First-principles data

Calculations on the recoil ejection of AlH from the surface of initially bare Al(111), then modified (added H: 1.2 per nm²) (kick along the outward normal to the group AlH as a whole, which has 9 Al-Al and 2 H-Al bonds to the surface and whose Al lies 0.86 Å below the highest atom, 0.83 nm² cell at 0 K, one trajectory after a recoil of 4.734 eV, the departing fragment being the kicked atoms with any ligands that hung on them, less any that have broken away) with r2SCAN molecular dynamics yield a drag-back force on the escaping fragment at 9.24 fs of 1.13 eV/Å, a drag-back force on the escaping fragment at 19.11 fs of 1.04 eV/Å, a drag-back force on the escaping fragment at 29.6 fs of 1.19 eV/Å, a drag-back force on the escaping fragment at 40.8 fs of 0.50 eV/Å, a drag-back force on the escaping fragment at 52.83 fs of 1.17 eV/Å and a drag-back force on the escaping fragment at 65.39 fs of 1.44 eV/Å.
With PBEsol on rescaled r2SCAN geometries, we obtain for cleavage fracture on a (111) plane decorated with Zr_Rh substitutional defects in Rh (Fm-3m) (4.0 Zr per nm² or 1 per 4 primitive cells of the plane, neutral cell, cut between atomic planes 2.19 Å apart) (remark: not checked against measurements; may be of another magnetic state) a relaxed work of separation W_sep (both surfaces combined) of 4.76 J m-2.
With r2SCAN, we obtain for the 20 non-hydroxyl O atoms (those within 4 Å of the defect) at an O vacancy holding two H (charge +2; as one H on metal and a hydroxyl; the missing O was bonded to 2 Ga; nearest metals Ga at 1.8 Å, Ga at 2.0 Å, Ga at 2.7 Å, In at 3.3 Å and In at 3.5 Å) in amorphous In-Ga oxide (In:Ga = 1:2) (remark: not checked against measurements; a learned potential made the glass; without the cell's charged background, about 0.2 eV higher per unit of positive charge) an average initial-state O 1s core-level binding energy shift relative to the same atoms in the defect-free structure of 0.16 eV.
With DD-PBE0 on HSE06 geometries, we obtain for a W atom occupying a Ga lattice site (W(Ga)) in zinc-blende GaP (F-43m) (charge +1, spin 1, about Td symmetry, nucleus: P with 1 W at 2.36 Å and 3 Ga at 2.40 Å, 2.36 Å from the atom with the most spin, mean of 4 alike) a N↑ − N↓ in the atom's Voronoi cell of 0.030 electrons.
Calculations on the etch step (*O)SiF(CH3)2 + HF(g) + H2O(g) → *OH + H2O(g) + SiF2(CH3)2(g) (HF breaking the last Si-O back bond, with H2O as the proton's relay) on OH-terminated SiO2(101) (α-cristobalite, single silanols, 4.9 OH nm⁻²) (1.63 nm² cell) with rev-vdW-DF2//r2SCAN+rVV10 (remark: not checked against measurements) yield an E_coads (both molecules before reaction, negative when bound) of -1.31 eV, an energy of the separated products relative to the separated reactants of -0.05 eV, an energy of the adsorbed products relative to the separated reactants of -1.19 eV and an energy to remove the two co-adsorbed product molecules to the gas phase of 1.13 eV.
Calculations on the Ni interstitial (Ni(i)) in α-Al2O3 (charge +3, spin 1/2, about Ci symmetry) with DD-PBE0 on HSE06 geometries yield a combined contribution of all aluminum atoms to the net spin magnetisation of 0.00 electrons, a combined contribution of all nickel atoms to the net spin magnetisation of 0.84 electrons and a combined contribution of all oxygen atoms to the net spin magnetisation of 0.16 electrons.
With ωB97M-V/C-PCM//B3LYP-D4, we obtain for HF-mediated aqueous cleavage of the Hf-O bond, doped/mixed HfO2 cluster model Hf(OH)3-OTi(OH)3 (3 further explicit waters, etchant at 1 mol/L, a path on which the metal first binds the new group) (remark: this method missed its lab check; includes the metal's uptake of water; the metal may hold too few waters; forms with a further bridge, which can be much lower, were left out) a G_rel of intermediate 2 after coordination of a new non-water ligand to the metal and before bond cleavage (25 °C, reference: separated reactants) of -109.1 kJ mol⁻¹.
Calculations on Al(CH3)2Cl on Al/Sc-terminated Al3Sc(111) with 8.6 preadsorbed CH3 per nm² (1.16 nm² cell) with optB88-vdW//rev-vdW-DF2 (remark: the same calculation in rev-vdW-DF2 missed its lab check on clean surfaces) yield an adsorption energy E_ads (negative = bound) of -0.81 eV.
Calculations on an O atom (bonded to 1 Ga and 3 Zn; 2.75 Å from the defect) at interstitial H (charge -1; as H on metal; nearest metals In at 1.8 Å, Ga at 2.2 Å, Zn at 2.6 Å, Zn at 2.7 Å and Ga at 2.9 Å) in amorphous In-Ga-Zn-O (In:Ga:Zn = 5:1:6) with HSE06 on r2SCAN geometries (remark: such values missed their lab check; a learned potential made the glass; usually not the lowest form at this charge) yield a ¹⁷O quadrupole coupling C_Q (eQV_zz/h) of -2.39 MHz.
With r2SCAN+rVV10 on rev-vdW-DF2 geometries, we obtain for an ordered monolayer of the phosphonic acid C12H11O3P (R-PO(OH)2 → RPO3H* + H*, R = biphenyl-4-yl, H* on a surface anion) on adsorbate-free rutile-type TiO2(110) (3.49 molecules per nm², 2 per cell) (remark: not checked against measurements; sensitive to the slab's thickness; protons moved, so the layer isn't quite the equation's product) an average reaction energy per adsorbate (uncoated surface and gas as reference, negative = favourable) of -3.27 eV.
With r2SCAN, we obtain for Be/Ti co-substituted AlN in the layered hexagonal phase, kept flat, with cation-site fractions of 25% and 25%, respectively (stress-free, one quasi-random Al24Be12Ti12N48 cell) (remark: not checked against measurements) an E − Ewz of 112.6 meV per formula unit.
With ωB97M(2) with measured sublimation enthalpies and rev-vdW-DF2's formation energy of the solid, we obtain for the reaction TiCpCl3(g) + 15 AlH(CH3)2(g) → Al3Ti(s) + AlCp(g) + 10 Al(CH3)3(g) + AlCl3(g) + 15/2 H2(g) (remark: the same calculation in ωB97M-V missed its lab check) an enthalpy of reaction at 298 K of -5.82 eV.